oxygen vacancy near the Si<sub>2</sub>N<sub>2</sub>O/Si(001) interface, distance to interface 2 = 0.5 Å, in a-Si<sub>2</sub>N<sub>2</sub>O, Si coordination number 2; HSE06 (remark: one site in one model; shallow levels aren't counted); single stable charge state over the full range of E<sub>F</sub> in the Si gap 0.00 e
Si dangling bond (backed by three O) with added H near the interface of SiO2 on Si(110), within non-crystalline SiO<sub>2</sub>, 4.3 Å from interface no. 2; HSE06 (remark: one site in one model; shallow levels aren't counted; a lower structure may be missing); single stable charge state over the full range of E<sub>F</sub> in the Si gap 0.00 e
interstitial H near the HfO<sub>2</sub>/Si(001) interface, 0.3 Å into the Si from interface 1, the upper (001) face of Si against HfO2, bonded to 1 O at charge +1, bonded to 2 Hf at charge -1; TASK (remark: one site in one model; shallow levels aren't counted; its depth differs with its charge); single stable charge state over the full range of E<sub>F</sub> in the Si gap 1 e
near-interface N-Si2 dangling bond in the Si<sub>3</sub>N<sub>4</sub>/Si(001) system, within non-crystalline Si<sub>3</sub>N<sub>4</sub>, 0.6 Å from interface no. 2; TASK (remark: one site in one model; shallow levels aren't counted); single stable charge state over the full range of E<sub>F</sub> in the Si gap -1 e
Si dangling bond (backed by two Si and one O) with added OH near the interface of Al2O3 on Si(001), depth 0.6 Å in the Si, lower (001) face against Al<sub>2</sub>O<sub>3</sub>, interface 2; r2SCAN (remark: one site in one model; shallow levels aren't counted; a lower structure may be missing; the passivant also bonds to other atoms); single stable charge state over the full range of E<sub>F</sub> in the Si gap 0.00 e
an O vacancy near the interface of Si4O5N2 on Si(001), 2.7 Å into the amorphous Si4O5N2 from interface 2, at a site bonded to 2 Si; r2SCAN (remark: one site in one model; shallow levels aren't counted); single stable charge state over the full range of E<sub>F</sub> in the Si gap 0.00 e
interstitial O near the interface of HfO<sub>2</sub>/SiO<sub>2</sub> on Si(001), 1.4 Å into the amorphous SiO2 from interface 1, the upper (001) face of Si against SiO2, bonded to 2 Si at charge 0; HSE06 (remark: one site in one model; shallow levels aren't counted; the defect moves or rebonds away from this site); single stable charge state over the full range of E<sub>F</sub> in the Si gap 0.00 e